r²SCAN+rVV10 predicts that hydroxylated α-Al2O3(1-102), with 4.1 terminal OH and 4.1 bridging OH per nm², after replacing 8.2 OH per nm² by Cl (surface unit cell of 1.22 nm²) (remark: a rebuilt layer, which a real surface needn't reach; from a provisional projection; the starting surface has a lower form) has an initial-state average ICOHP of the back bonds to O left unbroken, for surface Al that gains 1 added Cl neighbors of -4.55 eV and a ⟨ICOHP⟩ of intact Al–O backbonds, after modification, surface Al with 1 added Cl of -4.83 eV.